DFT results

AM05 run on K2MgGeCl6 [R-3] finished: ΔH_f = -1.53 eV/atom
PBEsol run on Cu2ZnSnO4 [C2/m] finished: ΔH_f = -1.13 eV/atom
HSE06 run on Cd6STe5 [C2/m] (remark: doubtful: it includes the strain energy of another functional's geometry) finished: ΔH_f = -0.40 eV/atom
LDA run on HgBe4SSe4 [R3m] (remark: doubtful: it includes the strain energy of another functional's geometry) finished: ΔH_f = -0.66 eV/atom
r²SCAN+rVV10 run on W3Te2S4 [P1] finished: ΔH_f = -0.67 eV/atom
HSE06 run on B6SbP5 [P31m] (remark: doubtful: it includes the strain energy of another functional's geometry) finished: ΔH_f = -0.30 eV/atom
optB88-vdW run on Ga2AlP3 [Cmc2_1] (remark: doubtful: it includes the strain energy of another functional's geometry) finished: ΔH_f = -0.53 eV/atom
MS-PBEl run on Cs2AgIrCl6 [P-3m1] finished: ΔH_f = -1.08 eV/atom